Computed values

amorphous-state GaF3, reaction Ga* + 3 F* + 2 PMe3(g) → Ga vacancy + GaF3(PMe3)2(g) at a top Ga atom (originally bonded to 5 F), 1.39 nm² surface cell | rev-vdW-DF2//r2SCAN+rVV10 (remark: not checked against measurements; one site of one small amorphous model) | overall reaction energy per atom removed: 0.13 eV
HfF4(100) slab with one more HfF4 unit, reaction Hf* + 4 F* + 2 HI(g) → HfF2I2(g) + 2 HF(g) at the added Hf atom (originally bonded to 6 F), 1.52 nm² surface cell | rev-vdW-DF2//r2SCAN+rVV10 (remark: r2SCAN+rVV10 missed its lab check on which materials etch) | overall reaction energy per atom removed: 2.11 eV
α-AlF3(01-12) with one added AlF3 unit, reaction Al* + 3 F* + THF(g) → AlF3(THF)(g) at the added Al atom (originally bonded to 5 F), 1.92 nm² cell | r2SCAN+rVV10 (remark: not checked against measurements) | overall reaction energy per atom removed: 1.70 eV